Simulation summary

DFT (r2SCAN) gives Pb₄Ca₂Te₂Se₃S (Pmmm) a median optical transition energy of 3.392 eV and an enthalpy of mixing ΔH_mix from the Pmmm end members Ca₂Pb₄Te₃Se₃ and Ca₂Pb₄Se₃S₃ of 4.497 meV atom⁻¹.
DFT (PBEsol) gives In₂GaN₃ (Cc) a median optical transition energy of 4.039 eV.
HSE06+D3(BJ) predicts that GaInO₃ (Cmc2₁) has a median optical transition energy of 10.61 eV.
hybrid DFT (HSE06) predicts that SnZn₂SeS₃ (Cm) has a median optical transition energy of 6.893 eV and an enthalpy of mixing ΔH_mix from the P4̄2m end members Zn₂SnSe₄ and Zn₂SnS₄ of 2.712 meV atom⁻¹.
HSE06+BSE gives Ag₂LiFrS₂ (C2/m) a median optical transition energy of 5.189 eV.
r2SCAN+D3(BJ) gives ordered Bi₂Se₀.₅Te₂.₅ (P2/m) a median optical transition energy of 2.304 eV.
DFT (LDA) predicts that Hf_Zr in ZrTeSe₄ (P2/m) (1 in 4) has a median optical transition energy of 2.289 eV.
hybrid DFT (HSE06) gives HgGeO₃ (R3̄c) a median optical transition energy of 10.29 eV.